Formula	Symmetry	Functional	Result
tetragonal ordered KTa$_{0.5}$Nb$_{0.5}$O$_{3}$	P4/mmm	MACE-MPA-0 (machine-learned potential)	Voigt–Reuss–Hill shear modulus 107.2 GPa; Hill Young's modulus E$_{H}$ 265.0 GPa; elastic stiffness coefficient c$_{11}$ 303.3 GPa; elastic stiffness coefficient c$_{12}$ 125.7 GPa; elastic stiffness coefficient c$_{13}$ 72.22 GPa; elastic stiffness coefficient c$_{33}$ 356.3 GPa
orthorhombic GaBNP	Pmn2$_{1}$	PBEsol	Voigt–Reuss–Hill shear modulus 123.0 GPa; Hill Young's modulus E$_{H}$ 297.6 GPa; Voigt-Reuss-Hill Poisson ratio ν$_{VRH}$ 0.209; estimated Vickers hardness (empirical correlation) 18.58 GPa; longitudinal sound speed in the polycrystalline material 8.636 km/s; shear sound speed (polycrystalline) 5.235 km/s